{"compound": "Sr2CoZnO2Se2", "space_group": "P3m1, No. 156", "system": "-1% uniaxial strain along [11-20]", "method": "DFT-PBEsol", "remark": "not the ground state", "V/N [Å^3/atom]": 20}
{"compound": "Sc4C2SbP", "space_group": "P-6m2, No. 187", "method": "DFT-HSE06", "V/N [Å^3/atom]": 17}